{"compound": "LaHf2In3", "space_group": "P4/mmm", "method": "PET-OMat-S (machine-learned potential)", "ΔE_f [eV/atom]": -0.17}